DFT results

CoCu$_2$ (#164); MACE-MPA-0 (machine-learned potential); elastic constant C44 54.87 GPa; Poisson's ratio (Hill average) 0.307; longitudinal speed of sound in a polycrystal 5.167 km/s; transverse speed of sound in a polycrystal 2.726 km/s; elastic Debye temperature 401.4 K